According to B3LYP-D4/C-PCM with 12 explicit outer waters, [Ti(C6H6O7)(OH)(H2O)2]+ in water (octahedral, singlet, ligand bound by 1 alcohol O and 2 carboxyl O, protonated at carboxyl O ×2; ligand, in any protonation state: citrate) has a mean Ti–O(alcohol) bond length of 1.828 Å, a mean length of the Ti–O bonds to the ligand's carboxyl donors of 2.095 Å, a mean bond length ⟨Ti–OH⟩ of 1.783 Å, a mean bond length ⟨Ti–O_w⟩ of 2.061 Å, a number of H-bonds donated by the solute to the outer waters of 7 and a number of H-bonds accepted by the solute from the outer waters of 4.